DFT results

Crystal  Space group  Theory  Refractive index at 589 nm (along a)  Refractive index at 589 nm (along b)  Refractive index at 589 nm (along c)
orthorhombic Cs$_{2}$ScGaS$_{4}$  Fddd  r²SCAN+rVV10 shifted to the HSE06 gap  2.12  2.02  1.99